DFT-HSE06 predicts that metatelluric acid (Pc) has a theoretical electronic band gap of 3.81 eV.
DFT-r2SCAN gives Ca3Cu3Si (C2/m) a theoretical electronic band gap of 0.00 eV.
DFT-HSE06 gives NiBaSi (Cmce) a theoretical electronic band gap of 0.00 eV.
DFT-HSE06 gives La2Li2Sb2O (I4/mmm) a theoretical electronic band gap of 0.00 eV.
DFT-HSE06 predicts that CrLiK2Cl6 (P-3m1) has a theoretical electronic band gap of 4.10 eV.
DFT-HSE06 gives Cr3SbP6O24 (P1) a theoretical electronic band gap of 1.14 eV.
r²SCAN+rVV10 gives La2RhTe (P21/m) a theoretical electronic band gap of 0.00 eV.
DFT-HSE06 predicts that CeKCsS3 (C2/c) has a theoretical electronic band gap of 2.23 eV.